Compound	Symmetry	Case	Method	Acoustic-phonon contribution to the hole resistivity, to the nearest 5% [%]	m*_DOS,h (HSE06 bands) [m_0]
NaScS2	#194	carriers: holes	PBEsol, with HSE06's band energies	0.0	0.93